{"compound": "Bi3AsS6", "space_group": "Cmc21, orthorhombic", "method": "hybrid DFT (HSE06)", "remark": "doubtful: a reported test of magnetic order or of stability may not show what is said of it", "theoretical largest gap near EF [eV]": 2.019, "theoretical occupied-unoccupied gap [eV]": 2.019}
{"compound": "Rb2ZnGeSe4", "space_group": "I-42m, tetragonal", "system": "aluminum-on-zinc substitution (AlZn), 1-in-4 replacement", "method": "TASK", "theoretical largest gap near EF [eV]": 2.355, "theoretical occupied-unoccupied gap [eV]": 0.000}
{"compound": "HfTi2GeO8", "space_group": "Pmm2", "system": "F substituting for O (site 6 of 8), 1 in 32", "method": "r2SCAN+D3(BJ)", "theoretical largest gap near EF [eV]": 2.698, "theoretical occupied-unoccupied gap [eV]": 0.000}
{"compound": "WSnS4", "space_group": "P-3m1", "method": "r2SCAN0", "theoretical largest gap near EF [eV]": 0.946, "theoretical occupied-unoccupied gap [eV]": 0.946}